Computed values

GGA-PBEsol run on CuAlP₂S₆ monolayer with the CuInP₂S₆ prototype structure, up-polarized, optimized from a polar initial structure (remark: the same calculation in r2SCAN+rVV10 missed its lab check; another form is lower than the polar one) finished: out-of-plane displacement of the mobile cation from the layer midplane, positive upward = 1.249 Å